{"formula": "SnF₄(001) slab", "case": "reaction Sn* + 4 F* + 3 CH3OH(g) → Sn vacancy + SnF(OCH3)3(g) + 3 HF(g) at a top Sn atom (originally bonded to 6 F), 1.65 nm² slab cell", "xc": "rev-vdW-DF2//r2SCAN+rVV10", "remark": "r2SCAN+rVV10 missed its lab check on which materials etch", "energy of the overall reaction per atom removed [eV]": 4.01}
{"formula": "HfF₄(1̄11) slab", "case": "reaction Hf* + 4 F* + 3 SiCl4(g) → Hf vacancy + HfFCl3(g) + 3 SiFCl3(g) at a top Hf atom (originally bonded to 6 F), 1.78 nm² slab cell", "xc": "HSE06-D3(BJ)//r2SCAN+rVV10", "remark": "r2SCAN+rVV10 missed its lab check on which materials etch", "energy of the overall reaction per atom removed [eV]": 1.86}
{"formula": "bulk LaF3", "sg": "P-3c1", "case": "etch reaction LaF3(s) + 3 Hacnac(g) → La(acnac)3(g) + 3 HF(g) (acnac = 4-iminopent-2-en-2-olate)", "xc": "rev-vdW-DF2//r2SCAN+rVV10", "remark": "only r2SCAN+rVV10 has a lab check's verdict", "energy of the overall reaction per atom removed [eV]": 4.60}
{"formula": "crystalline Ga₂O₃", "sg": "C2/m", "case": "etch reaction 1/2 Ga2O3(s) + 3 HCl(g) + CH3CN(g) → GaCl3(CH3CN)(g) + 1.5 H2O(g)", "xc": "r2SCAN+rVV10", "energy of the overall reaction per atom removed [eV]": -0.93}
{"formula": "SnO₂(110) (rutile, fluorinated, F coverage 9.3 nm⁻²)", "case": "reaction Sn* + 4 F* + 2 Htfac(g) → Sn vacancy + SnF2(tfac)2(g) + 2 HF(g) (tfac = trifluoroacetylacetonate) at a top Sn atom (originally bonded to 5 O and 1 F), 1.29 nm² slab cell", "xc": "r2SCAN+rVV10", "remark": "this method missed its lab check on which materials etch; sensitive to the slab's thickness", "energy of the overall reaction per atom removed [eV]": 5.04}
{"formula": "six-coordinated surface site of GaF₃(011̄2)", "case": "reaction Ga* + 3 F* + 3 SiBr4(g) → Ga vacancy + GaBr3(g) + 3 SiFBr3(g) at a top Ga atom (originally bonded to 6 F), 2.01 nm² slab cell", "xc": "HSE06-D3(BJ)//r2SCAN+rVV10", "remark": "r2SCAN+rVV10 missed its lab check on which materials etch", "energy of the overall reaction per atom removed [eV]": 1.08}
{"formula": "bulk MnCl2", "sg": "R-3m", "case": "etch reaction MnCl2(s) + H2O(g) → MnCl(OH)(g) + HCl(g)", "xc": "HSE06-D3(BJ)//r2SCAN+rVV10", "remark": "only r2SCAN+rVV10 has a lab check's verdict", "energy of the overall reaction per atom removed [eV]": 3.34}
{"formula": "CdF₂(111) slab", "case": "reaction Cd* + 2 F* + 2 H2(g) → Cd vacancy + CdH2(g) + 2 HF(g) at a top Cd atom (originally bonded to 7 F), 1.50 nm² slab cell", "xc": "RPBE//r2SCAN+rVV10", "remark": "r2SCAN+rVV10 missed its lab check on which materials etch", "energy of the overall reaction per atom removed [eV]": 2.79}
{"formula": "crystalline Y₂O₃", "sg": "Ia-3", "case": "etch reaction 1/2 Y2O3(s) + 3 Htfac(g) → Y(tfac)3(g) + 1.5 H2O(g) (tfac = trifluoroacetylacetonate)", "xc": "HSE06-D3(BJ)//r2SCAN+rVV10", "remark": "only r2SCAN+rVV10 has a lab check's verdict", "energy of the overall reaction per atom removed [eV]": -0.32}
{"formula": "unpassivated CaO(100) surface", "case": "reaction Ca* + 2 HCl(g) + 2 pyridine(g) → Ca vacancy holding 2 H + CaCl2(py)2(g) (py = pyridine) at a top Ca atom (originally bonded to 5 O), 1.37 nm² slab cell", "xc": "rev-vdW-DF2//r2SCAN+rVV10", "remark": "not checked against measurements", "energy of the overall reaction per atom removed [eV]": -2.05}
{"formula": "CuCl(110)", "case": "reaction Cu* + Cl* + PMe3(g) → Cu vacancy + CuCl(PMe3)(g) at a top Cu atom (originally bonded to 3 Cl), 1.60 nm² cell", "xc": "RPBE//r2SCAN+rVV10", "remark": "not checked against measurements; the whole slab distorted, so it may not be the real surface", "energy of the overall reaction per atom removed [eV]": -0.56}
{"formula": "fluorinated anatase TiO2(101), with 10.3 F per nm²", "case": "reaction Ti* + 4 F* + 3 SiH4(g) → Ti vacancy + TiH3F(g) + 3 SiH3F(g) at a top Ti atom (originally bonded to 4 O and 2 F), 1.16 nm² cell", "xc": "RPBE//r2SCAN+rVV10", "remark": "r2SCAN+rVV10 missed its lab check on which materials etch", "energy of the overall reaction per atom removed [eV]": 4.58}
{"formula": "BaF2(111)", "case": "reaction Ba* + 2 F* + 2 H(Me2amd)(g) → Ba vacancy + Ba(Me2amd)2(g) + 2 HF(g) (Me2amd = N,N'-dimethylacetamidinate) at a top Ba atom (originally bonded to 7 F), 1.48 nm² cell", "xc": "r2SCAN+rVV10", "remark": "this method missed its lab check on which materials etch", "energy of the overall reaction per atom removed [eV]": 7.39}
{"formula": "PbF₂(111) in the β phase", "case": "reaction Pb* + 2 F* + H2(g) → Pb vacancy + PbHF(g) + HF(g) at a top Pb atom (originally bonded to 7 F), 1.35 nm² slab cell", "xc": "r2SCAN+rVV10", "remark": "this method missed its lab check on which materials etch; may include a rearrangement of the surface; the vacancy's form may be peculiar to r2SCAN+rVV10", "energy of the overall reaction per atom removed [eV]": 4.10}
{"formula": "α-AlF₃ (011̄2) surface with one additional AlF₃ unit on it", "case": "reaction Al* + 3 F* + 3 NH3(g) → Al(NH2)3(g) + 3 HF(g) at the added Al atom (originally bonded to 5 F), 1.92 nm² slab cell", "xc": "ωB97M-V//r2SCAN+rVV10", "remark": "r2SCAN+rVV10 missed its lab check on which materials etch", "energy of the overall reaction per atom removed [eV]": 6.25}
{"formula": "fluorinated monoclinic HfO2(-111), with 18.3 F per nm²", "case": "reaction Hf* + 4 F* + 2 Ga(NMe2)3(g) → Hf vacancy + HfF2(NMe2)2(g) + 2 GaF(NMe2)2(g) at a top Hf atom (originally bonded to 6 F; already out on the surface, 6.3 Å from its lattice site), in a rebuilt form of the surface, 1.31 nm² cell", "xc": "RPBE//r2SCAN+rVV10", "remark": "r2SCAN+rVV10 missed its lab check on which materials etch; the surface has many rebuilt forms, and lower ones may exist; the surface is metastable, as it has a lower form", "energy of the overall reaction per atom removed [eV]": 1.51}
{"formula": "bulk CuCl2", "sg": "C2/m", "case": "etch reaction CuCl2(s) + 2 HNMe2(g) → Cu(NMe2)2(g) + 2 HCl(g)", "xc": "rev-vdW-DF2//r2SCAN+rVV10", "remark": "only r2SCAN+rVV10 has a lab check's verdict", "energy of the overall reaction per atom removed [eV]": 2.44}
{"formula": "fluorinated α-Al2O3(0001), with 10.2 F per nm²", "case": "reaction Al* + 3 F* + 2 CH3SH(g) → Al vacancy + AlF(SCH3)2(g) + 2 HF(g) at a top Al atom (originally bonded to 3 F and 3 O), in a rebuilt form of the surface, 1.37 nm² cell", "xc": "r2SCAN+rVV10", "remark": "this method missed its lab check on which materials etch; the surface has many rebuilt forms, and lower ones may exist", "energy of the overall reaction per atom removed [eV]": 6.29}
{"formula": "amorphous ZrF₄", "case": "reaction Zr* + 4 F* + 3 CH3OH(g) → Zr vacancy + ZrF(OCH3)3(g) + 3 HF(g) at a top Zr atom (originally bonded to 6 F), 1.39 nm² slab cell", "xc": "HSE06-D3(BJ)//r2SCAN+rVV10", "remark": "r2SCAN+rVV10 missed its lab check on which materials etch; one site of one small amorphous model", "energy of the overall reaction per atom removed [eV]": 3.94}
{"formula": "AgCl(100) slab", "case": "reaction Ag* + Cl* + C2H6(g) → Ag vacancy + Ag(C2H5)(g) + HCl(g) at a top Ag atom (originally bonded to 4 Cl), 1.81 nm² slab cell", "xc": "rev-vdW-DF2//r2SCAN+rVV10", "remark": "r2SCAN+rVV10 missed its lab check on which materials etch; the whole slab distorted, so it may not be the real surface", "energy of the overall reaction per atom removed [eV]": 3.68}
{"formula": "crystalline InF₃", "sg": "R-3c", "case": "etch reaction InF3(s) + iPrOH(g) → InF2(OiPr)(g) + HF(g)", "xc": "r2SCAN+rVV10", "energy of the overall reaction per atom removed [eV]": 3.80}
{"formula": "bulk Co", "sg": "P63/mmc", "case": "etch reaction Co(s) + 2 Hhfac(g) → Co(hfac)2(g) + H2(g)", "xc": "rev-vdW-DF2//r2SCAN+rVV10", "remark": "only r2SCAN+rVV10 has a lab check's verdict; another spin state is close in energy", "energy of the overall reaction per atom removed [eV]": 0.89}
{"formula": "crystalline La₂O₃", "sg": "P-3m1", "case": "etch reaction 1/2 La2O3(s) + 3 HCl(g) + 2 pyridine(g) → LaCl3(py)2(g) + 1.5 H2O(g) (py = pyridine)", "xc": "HSE06-D3(BJ)//r2SCAN+rVV10", "remark": "only r2SCAN+rVV10 has a lab check's verdict", "energy of the overall reaction per atom removed [eV]": -1.91}
{"formula": "amorphous SiO2 with 1.4 free OH per nm²", "case": "reaction Si* + 4 iPrOH(g) → Si vacancy holding 4 H + Si(OiPr)4(g) at a top Si atom (originally bonded to 4 O), 1.45 nm² cell", "xc": "ωB97M-V//r2SCAN+rVV10", "remark": "r2SCAN+rVV10 missed its lab check on which materials etch; a state may be metastable; another Si also takes a fifth neighbour, which the equation doesn't show; one patch of a glass that a learned potential made; the site is in a strained three-membered ring; the surface is metastable, as it has a lower form", "energy of the overall reaction per atom removed [eV]": -2.64}
{"formula": "CaF₂(111) slab", "case": "reaction Ca* + 2 F* + HCOOH(g) → Ca vacancy + CaF(HCOO)(g) + HF(g) at a top Ca atom (originally bonded to 7 F), 1.52 nm² slab cell", "xc": "r2SCAN+rVV10", "remark": "this method missed its lab check on which materials etch", "energy of the overall reaction per atom removed [eV]": 6.12}
{"formula": "FeF₃(011̄2) at its fivefold site", "case": "reaction Fe* + 3 F* + 2 SiCl4(g) → Fe vacancy + FeFCl2(g) + 2 SiFCl3(g) at a top Fe atom (originally bonded to 5 F), 1.33 nm² slab cell", "xc": "RPBE//r2SCAN+rVV10", "remark": "r2SCAN+rVV10 missed its lab check on which materials etch", "energy of the overall reaction per atom removed [eV]": 0.97}
{"formula": "LaCl3(10-10)", "case": "reaction La* + 3 Cl* + 3 H(Me2amd)(g) → La vacancy + La(Me2amd)3(g) + 3 HCl(g) (Me2amd = N,N'-dimethylacetamidinate) at a top La atom (originally bonded to 8 Cl), 1.96 nm² cell", "xc": "rev-vdW-DF2//r2SCAN+rVV10", "remark": "r2SCAN+rVV10 missed its lab check on which materials etch", "energy of the overall reaction per atom removed [eV]": 6.00}
{"formula": "six-coordinated surface site of ScF₃(100)", "case": "reaction Sc* + 3 F* + HCOOH(g) → Sc vacancy + ScF2(HCOO)(g) + HF(g) at a top Sc atom (originally bonded to 6 F), 1.62 nm² slab cell", "xc": "RPBE//r2SCAN+rVV10", "remark": "r2SCAN+rVV10 missed its lab check on which materials etch; includes a rearrangement of the surface; the vacancy's form may be peculiar to r2SCAN+rVV10", "energy of the overall reaction per atom removed [eV]": 4.00}
{"formula": "NiCl₂(101̄4) plus one NiCl₂ unit", "case": "reaction Ni* + 2 Cl* + 2 NMe3(g) → NiCl2(NMe3)2(g) at the added Ni atom (originally bonded to 4 Cl), 1.44 nm² slab cell", "xc": "RPBE//r2SCAN+rVV10", "remark": "not checked against measurements; its electronic state is in doubt", "energy of the overall reaction per atom removed [eV]": -0.93}